DFT results

r2SCAN with spin–orbit coupling predicts that electrons in the conduction band of orthorhombic BaThBr6 [Pmma] (remark: The electrons are so heavy that they may hop rather than move in bands, which the calculation assumes) has a Seebeck coefficient α for a doping density of 1e+18/cm³ at 600 K of -781 μV K⁻¹, a Seebeck coefficient α for a doping density of 1e+19/cm³ at 600 K of -583 μV K⁻¹, a Seebeck coefficient α for a doping density of 1e+20/cm³ at 600 K of -385 μV K⁻¹ and a Seebeck coefficient α for a doping density of 1e+21/cm³ at 600 K of -187 μV K⁻¹. r²SCAN gives NaSr3BiO6 [R-3c] a wavenumber of the most intense infrared band of 523 cm^-1, an infrared intensity I_IR of the strongest IR-active phonon of 1016 km/mol, a total IR intensity of 6236 km/mol and a highest infrared-active longitudinal optical mode frequency of 594 cm^-1. r2SCAN with spin–orbit coupling predicts that electrons in Ca2ZrTiSi2O10 [P-1] (remark: The electrons are so heavy that they may hop rather than move in bands, which the calculation assumes) has a Seebeck coefficient α for a doping density of 1e+18/cm³ at room temperature of -756 μV K⁻¹, a Seebeck coefficient α for a doping density of 1e+19/cm³ at room temperature of -558 μV K⁻¹, a Seebeck coefficient α for a doping density of 1e+20/cm³ at room temperature of -358 μV K⁻¹ and a Seebeck coefficient α for a doping density of 1e+21/cm³ at room temperature of -153 μV K⁻¹. r²SCAN predicts that tetragonal YAgSe2 [P-42_1m] (remark: signs depend on the cell's orientation) has a r41^el of 0.23 pm/V and a r63^el of 0.21 pm/V. r²SCAN gives orthorhombic HfSnO4 [Cmmm] (temperature: 600 K) a median heat-carrier MFP of 31 nm, a median v_g of heat-carrying phonons of 3.4 km s⁻¹ and a median τ_ph (heat carriers) of 8.0 ps. r2SCAN with spin–orbit coupling gives free holes in monoclinic magnesium molybdate [C2/c] a maximum S²σ/τ at room temperature of 8.9 ×10¹⁰ W/(m K² s), a maximum S²σ/τ at 600 K of 16 ×10¹⁰ W/(m K² s) and a maximum S²σ/τ at 900 K of 23 ×10¹⁰ W/(m K² s). r2SCAN with spin–orbit coupling predicts that free holes in tetragonal MgCdSn2As4 [I-4] (remark: The undoped crystal's own electrons and holes change the coefficient by 10 μV/K or more up to 10¹⁸ per cm³ at 600 K and up to 10¹⁹ at 900 K, and the second set's often at heavier doping and lower temperature too. Those values, of which some even have their sign reversed, hang on the gap, and on giving electrons and holes the same relaxation time. r2SCAN usually makes a gap too narrow. HSE06 gives these bands a gap of 0.80 eV) has a Seebeck coefficient α for a doping density of 1e+18/cm³ at 600 K of 550 μV K⁻¹, a Seebeck coefficient α for a doping density of 1e+19/cm³ at 600 K of 387 μV K⁻¹, a Seebeck coefficient α for a doping density of 1e+20/cm³ at 600 K of 210 μV K⁻¹ and a Seebeck coefficient α for a doping density of 1e+21/cm³ at 600 K of 88 μV K⁻¹. r²SCAN predicts that monoclinic Na(N2H4)2(BH4) [Cc] (remark: without LO-TO splitting) has a top zone-centre optical mode of 3499 cm^-1.